First-principles data

With scalar-relativistic Hartree-Fock, we obtain for the Sc–Au pair (neutral atoms, isolated) (lowest electronic state found, relative to the separate atoms) (remark: not checked against measurements) an interaction energy (0.7 Å apart) of 712.4 eV, an interaction energy (0.8 Å apart) of 417.9 eV, an interaction energy (0.9 Å apart) of 253.9 eV, an interaction energy (1 Å apart) of 159.1 eV, an interaction energy (1.1 Å apart) of 101.9 eV and an interaction energy (1.2 Å apart) of 66.24 eV.
Calculations on the gas-phase dissociative ionization e⁻ + Si(OH)2(OMe)2 → Si(OH)(OMe)2 + OH⁺ + 2 e⁻ with PBE0-D3(BJ)//ωB97X-D3(BJ) (remark: not checked against measurements) yield a thermochemical threshold energy at 0 K of 18.59 eV.
Calculations on a Ga atom (neighbours O at 1.81, 1.85, 1.87 and 1.87 Å; nearest metal Zn at 2.80 Å; 2.29 Å from the defect) at an O vacancy (charge +2; the missing O was bonded to 2 In, 1 Ga and 1 Zn; nearest metals In at 2.0 Å, Zn at 2.1 Å, Ga at 2.3 Å, In at 2.8 Å and In at 2.8 Å) in amorphous InGaZnO4 (cooled at 3 K/ps) with HSE06 on r2SCAN geometries (remark: such values missed their lab check; a learned potential made the glass; includes a lasting rearrangement of the glass) yield a quadrupole coupling C_Q of ⁷¹Ga of 16.5 MHz and a field-gradient asymmetry η of 0.48.
Calculations on the Na–Cr pair (neutral atoms, isolated) (lowest electronic state found, classical scattering by the repulsive part of the potential, by centre-of-mass energy) with scalar-relativistic Hartree-Fock (remark: not checked against measurements) yield a momentum-transfer cross section (at 100 eV) of 2.92 Å², a momentum-transfer cross section (at 300 eV) of 1.53 Å², a momentum-transfer cross section (at 1000 eV) of 0.695 Å² and a momentum-transfer cross section (at 3000 eV) of 0.313 Å².
With LAK + defect scattering theory, we obtain for chlorine displaced off-center from the tungsten lattice site in Al5W (P6_322) (remark: not checked against measurements; only the initial slope, as a whole at.% may add far less) a residual resistivity in the dilute limit (averaged over directions) of 97.2 μΩ cm per at.%.
With ωB97M-V//ωB97X-D3(BJ), we obtain for gas-phase elimination of atomic oxygen from ClOF⁺ yielding ClF⁺ (remark: not checked against measurements) a dissociation energy at 0 K of 3.53 eV.
With r2SCAN meta-GGA, we obtain for fluorite-type AuIn2 (r2SCAN structure) a mean Fermi velocity of 12.9 ×10⁵ m/s.
With rev-vdW-DF2, we obtain for an ordered monolayer of the phosphonic acid C12H27O3P (R-PO(OH)2 → RPO3* + H2, R = dodecyl) on bare Ta(110) (remark: not checked against measurements; a small difference, which magnifies errors) a reaction energy per added molecule (on going from 3.72 to 4.35 per nm², negative if favourable) of -3.5 eV and a reaction energy per added molecule (on going from 4.35 to 5.21 per nm², negative if favourable) of -3.2 eV.
Calculations on the Sn–Ir pair (neutral atoms, isolated) (lowest electronic state found, relative to the separate atoms) with scalar-relativistic r2SCAN (remark: not checked against measurements; lacks spin-orbit coupling, which matters here) yield an interaction energy (1.1 Å apart) of 193.8 eV, an interaction energy (1.2 Å apart) of 124.7 eV, an interaction energy (1.3 Å apart) of 80.29 eV, an interaction energy (1.4 Å apart) of 50.70 eV, an interaction energy (1.5 Å apart) of 31.32 eV and an interaction energy (1.6 Å apart) of 18.68 eV.
With RPBE//rev-vdW-DF2, we obtain for SiH3CH3(a) → SiH2CH3(a) + H(a) on the Si-terminated (111) face of TiSi2, Strukturbericht C54 (remark: not checked against measurements) a reaction energy (each species adsorbed separately) of -0.30 eV.
Calculations on the gas-phase ion-pair formation e⁻ + FeCl(CO)2 → Fe(CO)2⁺ + Cl⁻ + e⁻ with B2GP-PLYP-D3(BJ)//ωB97X-D3(BJ) (remark: not checked against measurements; a ground state's spin is unsure; spin-contaminated) yield a thermochemical threshold energy at 0 K of 6.76 eV.
With r2SCAN meta-GGA, we obtain for Zn+Ta co-substituted AlN in the zinc blende structure (cation site fractions: Zn 33.3%, Ta 16.7%) (stress-free, one quasi-random Al24Zn16Ta8N48 cell) (remark: the same calculation in HSE06 missed its lab check) a calculated band gap (counting any defect levels) of 0.9 eV.
With HSE06 + transition-state theory with a kT/h prefactor, we obtain for near-interface oxygen vacancy in a-HfO2/a-InGaZn4O7 (1.8 Å into the amorphous HfO2 from interface 2, total charge +2, reaction: H in the O vacancy + H on a nearby anion → the vacancy + H2) (remark: one path at one site in one model; not checked against measurements) a log10 of the zero-point-corrected forward rate per second (at 125 °C) of 0.6 and a log10 of the zero-point-corrected forward rate per second (at 400 °C) of 5.8.
Calculations on H at an interstitial site (H_i) in ferroelectric LiTaO3 (in the growth that favours it most, with chemical potentials relative to the elements of -0.71 eV for H) with r2SCAN with HSE06 band edges (remark: a lower state may be missing; not checked against measurements) yield a formation energy with Fermi level at valence band top (charge +1) of -2.54 eV, a formation energy with Fermi level at valence band top (charge -1) of 6.61 eV and a formation energy with Fermi level in mid gap of 0.18 eV.
Calculations on the AlF(a) → Al(a) + F(a) dissociation step on the Rh(111) facet with r2SCAN+rVV10//rev-vdW-DF2 (remark: this method puts whole depositions too far uphill; the slab's lower magnetic state isn't used) yield a reaction energy (each species adsorbed separately) of 2.09 eV.
With RPBE//r2SCAN+rVV10, we obtain for the etch step (*Si)2(*SiH)Si(OH) + H2O(g) + H2O(g) → (*Si)2Si(OH)2 + *SiH2 + H2O(g) (H2O breaking the Si-Si dimer bond, with a second H2O as the proton's relay) on Si(100) 2×1 with both atoms of every dimer bearing one H (1.18 nm² cell) (remark: r2SCAN+rVV10 missed its lab check on barriers) an activation barrier (from the adsorbed state) of 1.72 eV, a transition-state energy (relative to the separated reactants) of 1.37 eV and a reverse barrier (from the adsorbed products) of 1.71 eV.